Compound  Case  Functional  Remark  Result
NF₃ on fluorinated r-TiO₂(110) with terminal and bridging F densities of 5.2 and 5.2 nm⁻²  molecularly adsorbed at 0.87 per nm²  rev-vdW-DF2//r2SCAN+rVV10  not checked against measurements; depends on the slab's thickness; the surface is metastable, as it has a lower form  adsorption energy, defined as E(adsorbate/surface) − E(surface) − E(free adsorbate) -0.14 eV
HCl adsorbed on the silicon-terminated (112) face of tetragonal MoSi₂ already covered with 3.2 chlorine atoms per square nanometer  supercell area of 1.24 nm²  RPBE//rev-vdW-DF2  the same calculation in rev-vdW-DF2 missed its lab check on clean surfaces  energy of adsorption (negative = exothermic) -0.03 eV; adsorption energy penalty vs. the clean surface (positive = weaker binding) -0.04 eV
AlMe3 adsorbed on amorphous Al2O3 with 7.2 F per nm²  molecularly adsorbed at 0.90 per nm²  ωB97M-V//r2SCAN+rVV10  not checked against measurements; partly dissociated, with a bond stretched by over 18%; one small patch, and a learned potential made the glass; counts from the monomer, though the vapour can be largely dimers; the surface is metastable, as it has a lower form; at best metastable, as a reacted form is lower in r2SCAN+rVV10; a bond of the surface opens  adsorption energy, defined as E(adsorbate/surface) − E(surface) − E(free adsorbate) -1.44 eV
Ru(C2H5)Cp(CO)2 adsorbed on Ru(0001) precovered with 3.8 NH per nm²  supercell area of 1.59 nm²  RPBE//rev-vdW-DF2  the same calculation in rev-vdW-DF2 missed its lab check on clean surfaces  energy of adsorption (negative = exothermic) 0.29 eV; adsorption energy penalty vs. the clean surface (positive = weaker binding) 0.64 eV
BuOH adsorbed on dried amorphous SiO2, with strained, exposed Si and 1.4 free OH per nm²  molecularly adsorbed at 0.69 per nm²  ωB97M-V//r2SCAN+rVV10  the same calculation in r2SCAN+rVV10 missed its lab check; one small patch, and a learned potential made the glass; the surface is metastable, as it has a lower form  adsorption energy, defined as E(adsorbate/surface) − E(surface) − E(free adsorbate) -1.65 eV
SiF₂/a-HfO₂ with 6.7 surface OH groups per nm²  molecularly adsorbed at 0.84 per nm²  HSE06-D3//r2SCAN+rVV10  not checked against measurements; one small patch, and a learned potential made the glass  adsorption energy, defined as E(adsorbate/surface) − E(surface) − E(free adsorbate) -1.32 eV
Ta(NMe2)5 adsorbed on Ge(100)-(2×1), with one Cl on each dimer atom  coverage 0.78 per nm², intact  HSE06-D3//r2SCAN+rVV10  not checked against measurements; the gap nearly closes, so it's sensitive to the cell and method  adsorption energy, defined as E(adsorbate/surface) − E(surface) − E(free adsorbate) -0.74 eV
MeOH adsorbed on Si(100)-(2×1), with one OH and one H on each dimer, and every OH on the same side of the row  coverage 0.85 per nm², intact  CCSD(T)-corrected RPA+rSE//r2SCAN+rVV10  not checked against measurements  adsorption energy, defined as E(adsorbate/surface) − E(surface) − E(free adsorbate) -0.70 eV
H₂O/wz-ZnO(10-10) (clean)  molecularly adsorbed at 0.75 per nm²  rev-vdW-DF2//r2SCAN+rVV10  -  adsorption energy, defined as E(adsorbate/surface) − E(surface) − E(free adsorbate) -1.14 eV
adsorbed SiCl₂ on Si–Ti-terminated C54-TiSi₂(131) (lattice constants ordered a < b < c)  -  r2SCAN+rVV10//rev-vdW-DF2  the same calculation in rev-vdW-DF2 missed its lab check; some starts fell apart, so it may be short-lived  energy of adsorption (negative = exothermic) -3.86 eV; reaction energy to form it from the gases HCl, SiH₄ and H₂ -3.78 eV
atomic F adsorbed on Mo(110) precovered with 6.2 O per nm²  1.12 nm² cell  r2SCAN+rVV10//rev-vdW-DF2  the same calculation in rev-vdW-DF2 missed its lab check on clean surfaces  energy of adsorption (negative = exothermic) -5.18 eV; adsorption energy penalty vs. the clean surface (positive = weaker binding) -0.04 eV
pyridine adsorbed on bare β-Si3N4(0001)  molecularly adsorbed at 0.67 per nm²  ωB97M-V//r2SCAN+rVV10  not checked against measurements; the surface is metastable, as it has a lower form  adsorption energy, defined as E(adsorbate/surface) − E(surface) − E(free adsorbate) -5.31 eV
EtOH adsorbed on bare GaN(10-10)  coverage 1.01 per nm², intact  HSE06-D3//r2SCAN+rVV10  not checked against measurements; at best metastable, as a reacted form is lower in r2SCAN+rVV10  adsorption energy, defined as E(adsorbate/surface) − E(surface) − E(free adsorbate) -1.71 eV
HF/NiO(100), clean surface  molecularly adsorbed at 0.73 per nm²  HSE06-D3//r2SCAN+rVV10  not checked against measurements; no Hubbard U; at best metastable, as a reacted form is lower in r2SCAN+rVV10  adsorption energy, defined as E(adsorbate/surface) − E(surface) − E(free adsorbate) -0.63 eV
TaF₅ on the bare copper (111) surface  molecularly adsorbed at 1.14 per nm²  rev-vdW-DF2  the same calculation in r2SCAN+rVV10 missed its lab check; counts from the monomer, though the vapour can be largely dimers  adsorption energy, defined as E(adsorbate/surface) − E(surface) − E(free adsorbate) -0.34 eV
CF2 adsorbed on hydroxylated monoclinic ZrO2(-111), with 4.5 bridging OH per nm²  coverage 0.75 per nm², intact  RPBE-D3//r2SCAN+rVV10  not checked against measurements; at best metastable, as a reacted form is lower in r2SCAN+rVV10  adsorption energy, defined as E(adsorbate/surface) − E(surface) − E(free adsorbate) -1.11 eV
SF₆ on free-standing monolayer MoS₂ with 1/16 of the top-layer S atoms removed  molecularly adsorbed at 0.72 per nm²  rev-vdW-DF2//r2SCAN+rVV10  not checked against measurements  adsorption energy, defined as E(adsorbate/surface) − E(surface) − E(free adsorbate) -0.24 eV
HCN adsorbate on the Al/Sc-terminated Al₃Sc(111) facet  -  RPBE//rev-vdW-DF2  the same calculation in rev-vdW-DF2 missed its lab check  energy of adsorption (negative = exothermic) -0.90 eV; reaction energy to form it from the gases CH₄, NH₃ and H₂ 2.31 eV
H2S adsorbed on bare Ir(111)  coverage 0.98 per nm², intact  r2SCAN+rVV10  this method missed its lab check; at best metastable, as a reacted form is lower in r2SCAN+rVV10  adsorption energy, defined as E(adsorbate/surface) − E(surface) − E(free adsorbate) -1.22 eV
Ni(dmap)2 adsorbed on Ni(111)  dmap: 1-dimethylamino-2-propoxide  rev-vdW-DF2  this method missed its lab check  energy of adsorption (negative = exothermic) -2.28 eV; E_f [Ni(s)/CH₄(g)/H₂O(g)/NH₃(g)/H₂(g) references] 7.53 eV
HF on the fully Si–OH terminated 4H-SiC(0001) surface  molecularly adsorbed at 1.02 per nm²  RPA@PBEsol//r2SCAN+rVV10  not checked against measurements; an idealized termination  adsorption energy, defined as E(adsorbate/surface) − E(surface) − E(free adsorbate) -0.33 eV
Al(CH3CH(CH2)CH3)2F adsorbed on Al-terminated Al3Ti(110)  -  r2SCAN+rVV10//rev-vdW-DF2  the same calculation in rev-vdW-DF2 missed its lab check; some starts fell apart, so it may be short-lived  energy of adsorption (negative = exothermic) -1.78 eV; E_f (vs. Al(s), CH₄(g), HF(g), H₂(g)) 2.64 eV
CH3F adsorbed on TiN(111), with a full layer of NH in the places of the next N  coverage 1.08 per nm², intact  r2SCAN+rVV10  not checked against measurements; an idealized termination  adsorption energy, defined as E(adsorbate/surface) − E(surface) − E(free adsorbate) -0.21 eV
Ta(NtBu)(NEt2)3 adsorbed on W(110), with half a layer of O in threefold hollows (2×1)  molecularly adsorbed at 0.59 per nm²  r2SCAN+rVV10  not checked against measurements  adsorption energy, defined as E(adsorbate/surface) − E(surface) − E(free adsorbate) -1.80 eV